{"formula": "Cs2TlGaCl6", "sg": "Fm-3m", "xc": "r2SCAN+rVV10", "main component V_zz of the EFG tensor at Cs [×10²¹ V/m²]": 0.00, "main component V_zz of the EFG tensor at Tl [×10²¹ V/m²]": 0.00, "main component V_zz of the EFG tensor at Ga [×10²¹ V/m²]": 0.00, "main component V_zz of the EFG tensor at Cl [×10²¹ V/m²]": 13.5, "asymmetry parameter of the electric field gradient at Cl": 0.00, "magnitude of e²qQ/h at the Cl site [MHz]": 26.7}